Calculated properties

Experiment gives ScSb (Fm-3m) a bulk modulus of 58 GPa. We ran HSE06 hybrid DFT on rock salt ScSb (Fm-3m, #225) and found that its K0 is 72 GPa.